DFT results

1. ordered W0.5Mo0.5Te2 in P-6m2: HSE06@PBE theoretical minimum direct band gap 1.519 eV